HSE06 run on Cr3Pd2(1 1 0) surface (I4/mmm), slab thickness = 3.9 Å finished: calculated band gap = 0.0 eV